Simulation summary

crystal, symmetry, case, functional, remark, result
PtPd2Te3Se3, R3, "2D sheet, thickness 1 layer", HSE06+BSE, -, binding energy of the lowest Q = 0 exciton 0.375 eV
Mn2CoGe, F-43m, "aluminum at the germanium position (Al_Ge), 1/8 substitution", DFT (r2SCAN), "doubtful: the run may have ended in a false, metastable or unconverged electronic or spin state", energy of substitution -0.81 eV